formula, symmetry, system, theory, result
ZnSnTe3, R3m, "(11-20) surface, 8.4 Å film", GGA-PBEsol, surface formation energy 0.20 J/m^2
Al6SbAs5, P31m, "neutral antisite aluminum on the arsenic sublattice (site 1 of 2), simulation box of 36 atoms", GGA-PBEsol, average outward relaxation of the first-neighbor shell around the defect 0.085 Å; max. displacement of host atoms 0.139 Å
GaInTe2, R-3m, "mercury replacing gallium, 1 of 7 replaced", PET-MAD-S 1.6 (machine-learned potential), energy of substitution 0.14 eV
AgCa, Cmcm, "(100) slab, 4.0 Å thin film", DFT-LDA, DOS near E_F (about ±0.2 eV) 0.414 states/eV per atom
Ti2HfN3, I4/mmm, "(110) slab, 6.5 Å thin film", GGA-PBEsol, workfunction 2.65 eV
AuCo3Sn4, P2/m, -, PET-OMat-S (machine-learned potential), average volume per atom 18.6 A^3/atom
stage-1 LiC6, -, "(10-10) slab, 7.5 Å thin film", GGA-PBEsol, DOS near E_F (about ±0.2 eV) 0.323 states/eV per atom
rhombohedral GeSe, R3m, "sheet, 1 layer", rev-vdW-DF2, nearest-neighbor distance averaged over all atoms 2.556 Å; distance between the outermost atomic planes 1.455 Å; a-axis lattice constant 3.640 Å
In3Al2AsP4, Cm, -, GFN1-xTB (tight binding), average volume per atom 24.0 A^3/atom
NiCoB, Fmmm, -, GGA-PBEsol, average volume per atom 8.4 A^3/atom
RuIrO4, P-421m, "neutral Ir vacancy, 24-atom cell", r2SCAN meta-GGA, DOS near E_F (about ±0.4 eV) 0.537 states/eV per atom
monoclinic hafnium oxide, -, "(010) slab, 5.2 Å thin film", PET-OMat-S (machine-learned potential), surface formation energy 2.41 J/m^2